Computed values

Formula & Case & Functional & Remark & NQCC C_Q for ¹⁷O [MHz] \\
\hline
amorphous InGaZnO4 & O atom (bonded to 2 In, 1 Ga and 1 Zn; 3.51 Å from the defect) at interstitial H (charge -1; as H on metal; nearest metals In at 1.7 Å, Ga at 2.4 Å, In at 2.6 Å, In at 3.1 Å and In at 3.2 Å) & HSE06 on r²SCAN geometries & such values missed their lab check; a learned potential made the glass; usually not the lowest form at this charge & -2.19 \\